Calculated properties

GaN, Ru interstitial, charge +1, spin 1/2, about Cs symmetry, nucleus: Ru with 6 N at 2.21 to 2.50 Å and 6 Ga at 2.28 to 2.69 Å, part of the defect and with the most spin by DD-PBE0 on HSE06 geometries (remark: not checked against measurements; this charge is never the stable one) -> ¹⁰¹Ru quadrupole coupling constant C_Q -101 MHz
m-HfO2, Cu interstitial paired with a Sr-on-Hf substitution, ground-state configuration in each charge state by hybrid DFT (HSE06) (remark: not checked against measurements) -> lowest principal elastic dipole moment at charge -1 and E_F = E_v (positive sign: defect expands the lattice) 14.7 eV, intermediate principal double-force moment of the defect (elastic dipole, positive = expansive), charge -1, Fermi level at the top of the valence band 22.3 eV, P_max(q = -1, E_F = E_VBM), largest eigenvalue of the elastic dipole tensor (positive = expansion) 33.5 eV
amorphous ternary oxide containing gallium and zinc in a mole ratio of 1 to 2, O vacancy (charge +1; the missing O was bonded to 2 Ga and 1 Zn; nearest metals Zn at 1.4 Å, Ga at 2.1 Å, Ga at 2.5 Å, Ga at 2.7 Å and Ga at 3.3 Å) by HSE06 on r2SCAN geometries (remark: not checked against measurements; a learned potential made the glass; this form is never the stable one in HSE06) -> standard deviation of the complete electron paramagnetic resonance line shape from hyperfine coupling to indium, gallium and hydrogen nuclei 78.0 mT, standard deviation of the complete electron paramagnetic resonance line shape from hyperfine coupling to all indium, gallium and hydrogen nuclei but the single largest contributor 1.6 mT, spin PR (fraction of the ~160-atom supercell) 0.038
gas-phase reaction SnCl2 + CH3C(O)OH → Sn(CH3C(O)O)Cl + HCl by r2SCAN-D4//ωB97X-D3(BJ) -> ΔH of reaction at 298 K -9.1 kJ/mol
gaseous TiCl3(Me-amd), name: trichloro(N,N'-dimethylacetamidinato)titanium by binary-encounter-Bethe (BEB) theory on G0W0 levels//ωB97X-D3(BJ) (remark: not checked against measurements) -> Maxwellian electron-impact ionization rate coefficient at T_e = 2 eV 6.9e-16 m³/s, Maxwellian electron-impact ionization rate coefficient at T_e = 3 eV 5.9e-15 m³/s, Maxwellian electron-impact ionization rate coefficient at T_e = 5 eV 3.9e-14 m³/s, Maxwellian electron-impact ionization rate coefficient at T_e = 10 eV 2e-13 m³/s
initially clean Al(111) with 14.5 Cl atoms added per nm², recoil ejection of Cl from the surface, 0.83 nm² slab at 0 K, outermost Cl launched along the outward normal, 1 bond to substrate Al by PBEsol on r2SCAN geometries (remark: the same calculation in r2SCAN missed its lab check on differences between elements' cohesive energies) -> unrelaxed removal energy of neutral Cl (all atoms fixed) 5.10 eV
*AlH2Cl → *AlH2 + *Cl on the Al/Ru-terminated RuAl(110) facet by RPBE//rev-vdW-DF2 -> activation barrier relative to the adsorbed reactant 1.24 eV, transition-state energy referenced to the vapour-phase reactant -2.04 eV
the gas-phase reaction cyclo[C(CHCHO)CHCHCHCH] → cyclo[C(CHCO)CHCHCHCH] + H by ωB97M(2)//PBE0-D3(BJ) -> molar reaction enthalpy at 298 K 310.8 kJ/mol
diffusion of the interstitial H in bulk fluorite NiSi2 by DFT (PBEsol) (remark: not checked against measurements) -> migration activation energy 0.41 eV
amorphous ternary oxide containing gallium and zinc in a mole ratio of 2 to 1, O atom (bonded to 2 Ga and 2 Zn; to 2 Ga and 1 Zn without the defect; 3.47 Å from the defect) at interstitial H (charge +1; as a hydroxyl; nearest metals Ga at 2.3 Å, Ga at 2.4 Å, Ga at 2.6 Å, Zn at 2.6 Å and Zn at 3.0 Å) by LAK on r2SCAN geometries (remark: such values missed their lab check; a learned potential made the glass) -> ¹⁷O quadrupole coupling constant (C_Q) -3.01 MHz
hydroxylated anatase TiO2(001), OH_t density = 4.7 nm⁻² (t = terminal), reaction O-H* + O-TiF3* → (O)2TiF2* + HF (later ligand exchange; following O-H* + TiF4 → O-TiF3* + HF; the grafted Ti is bonded to one O and one OH of the surface), cell cross-section 1.28 nm² parallel to the surface by RPBE//r2SCAN+rVV10 (remark: r2SCAN+rVV10 missed its lab check on barriers) -> energy barrier 0.53 eV, ΔE‡_rev (adsorbed products) 0.23 eV, ΔE‡_overall, largest rise from any state to a subsequent one, desorption step included 0.53 eV
reaction Cu(hfac)(cod)* → Cu(cyclo[CH2CH2CHCHCH2CHCHCH])(hfac)* + H* on Al-terminated θ-CuAl2(001) precovered with 1.6 hfac per nm², 1.83 nm² cell, cod: 1,5-cyclooctadiene, hfac: hexafluoroacetylacetonate by optB88-vdW//rev-vdW-DF2 (remark: the same calculation in rev-vdW-DF2 missed its lab check on clean surfaces' barriers; the barrier may be far too high, as the path may not begin at the reactant's lowest pose; the surface itself rearranges; the layer rearranges into a higher form than its reference, and a lower one may exist; the barrier may be too low, as DFT didn't follow the whole path) -> transition-state energy referenced to the vapour-phase reactant -1.18 eV